Calculated properties

formula & case & method & remark & result \\
\hline
amorphous Si3N4 & Pt on Si's site, mean over sites & hybrid DFT (HSE06) & this method missed its lab check in oxides; a learned potential made the glass; only 3 of 6 sites gave a value & vertical level above valence band (charge +1 to 0) 1.39 eV; vertical level below conduction band (charge +1 to 0) 2.77 eV; vertical level above valence band (charge -1 to 0) 0.63 eV; vertical level below conduction band (charge -1 to 0) 3.53 eV \\
aluminum-oxygen glass (40 at.% Al and 60 at.% O) & Ba atom occupying an Al site (Ba_Al), site-to-site average & hybrid DFT (HSE06) & this method missed its lab check; a learned potential made the glass; only 2 of 6 sites gave a value & vertical level above valence band (charge -1 to 0) -0.10 eV; vertical level below conduction band (charge -1 to 0) 5.39 eV \\
zirconium-oxygen glass (33.3 at.% Zr and 66.7 at.% O) & interstitial Cu (Cu_i), site-to-site average & hybrid DFT (HSE06) & this method missed its lab check; a learned potential made the glass & vertical level above valence band (charge 0 to +1) 3.09 eV; vertical level below conduction band (charge 0 to +1) 2.08 eV; vertical level above valence band (charge -1 to 0) 2.68 eV; vertical level below conduction band (charge -1 to 0) 2.48 eV \\